Within RPBE, Cu-for-Ru substitution at the CSL interface of RuAl(110) and WC-type TaN(0001) (Ta-terminated) (one impurity atom per 1.51 nm², near-coincidence match of 6:10 surface cells, in-plane rotation 24.7°, misfit accommodated by straining TaN 1.6% and -0.5%) (remark: not checked against measurements; an idealized interface, with no sites tried inside the TaN) is found to have a segregation energy at the most stable site, relative to a substitutional site in bulk RuAl (negative = favorable segregation) of 0.05 eV. Ni replacing Al at the Σ9 (221) symmetric tilt boundary about [1-10] in CsCl-type RuAl (Al-site substitution at the loosest site, GB area per solute 0.80 nm²) was studied in r2SCAN meta-GGA (remark: not checked against measurements), where its ΔE_seg from a substitutional site in bulk RuAl (negative = attractive) equals 0.15 eV. Ti on the Al site at the coincidence interface between RuAl(110) and O-terminated α-quartz SiO2(0001) (substitutional solute on the Al sublattice at 0.8 Å from the interfacial plane, 1.26 nm² per solute, 10:6 supercell matching, rotation 0°, in-plane strain in SiO2 of 1.1% and -1%) was studied in r2SCAN meta-GGA (remark: not checked against measurements; an idealized interface, with no sites tried inside the SiO2; the partner has distorted; may not be fully relaxed; the host has moments that may be an artifact; the interface was relaxed in a higher electronic state), where its ΔE_seg from a substitutional site in bulk RuAl (negative = attractive) equals 0.08 eV.